At the r2SCAN-L level, tetragonal Sr2Ca2Sb2S in I4/mmm (cell parameters taken from Sr2Ca2Bi2S) shows a calculated band gap of 1.2 eV.
At the HSE06 level, rhombohedral VMoO2 in R-3m shows a calculated band gap of 0.0 eV.